r2SCAN run on Cs2MnF2Br4 [I4/mmm] finished: net spin moment = 0.33 Bohr magnetons per atom
MEAM (force field) run on Cr3Fe5 [Cmmm], +1% biaxial strain in the (001) plane finished: strain energy E_s = 0.803 meV atom⁻¹, average in-plane stress (tensile positive) = 1.032 GPa
r2SCAN run on InHF2 [P63/mmc] (remark: doubtful: two programs disagree under PBEsol) finished: Hill-averaged Poisson ratio = 0.469, aggregate shear-wave velocity V_S = 0.650 km/s, Debye temperature derived from elastic moduli = 83.25 K
PBEsol run on PdAu5Zn4 [Cmmm], on the lattice of PdAu5Cu4 finished: bulk modulus K = 206 GPa
vdW-DF3-opt1 run on TaCo2Al5 [I4/mmm], at 6 GPa finished: volume = 13.0 A^3/atom
r2SCAN run on NbFe2 [Fd-3m] finished: net spin moment = 1.48 Bohr magnetons per atom
MACE-MPA-0 (machine-learned potential) run on Al4BAs4Sb [R3m] finished: isotropic shear modulus μ (Hill approximation) = 30.70 GPa, Young's modulus E in the Hill approximation = 81.39 GPa, elastic modulus C11 = 118.6 GPa, elastic modulus C12 = 57.46 GPa, elastic modulus C13 = 50.59 GPa, elastic modulus C33 = 147.3 GPa
PBEsol run on ZnMg5Se4Te2 [P3m1] finished: conduction-band effective mass = 0.17 m_e
PET-OMAD-S (machine-learned potential) run on TlHgSbBr6 [P312] (remark: without LO-TO splitting) finished: maximum zone-center phonon frequency (no LO-TO splitting) = 153 1/cm
HSE06 run on Pb3O4 [Pbam], at 9 GPa finished: first-shell Pb bond distance (max.) = 2.717 Å, ΔV/V = -14.28 %
GW (G₀W₀@r2SCAN) run on SnIBr2 [C2/m], -2% biaxial strain in the (001) plane finished: calculated direct band gap = 4.284 eV
r2SCAN run on Cu7Ag [P-6m2], +0.75% (10-10) biaxial strain finished: volume = 12.4 A^3/atom
r2SCAN run on VGe2 [P6222], +1% biaxial strain in the (0001) plane finished: calculated bandgap energy = 0.00 eV
r2SCAN run on Cr2Au3Cu [P4/mmm] (remark: not the ground state) finished: net spin moment = 1.38 Bohr magnetons per atom
CHGNet 0.3.0+D3(BJ) (machine-learned potential) run on TiSHCl [R3m], +0.8% (0001) biaxial strain finished: strain energy E_s = 0.760 meV atom⁻¹, average in-plane stress (tensile positive) = 0.991 GPa
HSEsol run on LuCr2AlO6 [R3] finished: wavenumber of the lowest-lying optical phonon at the Brillouin zone centre (negative if imaginary) = 157.2 1/cm